Simulation summary

2H-SnS2 (space group P-3m1), sheet, 1 layer
functional: r²SCAN+D3(BJ)
hole mass (harmonic mean over directions): 0.465 m_e

ordered Mg0.5Hg0.5GaAlS3Se (space group P1)
functional: LAK
remark: doubtful
hole mass (harmonic mean over directions): 0.655 m_e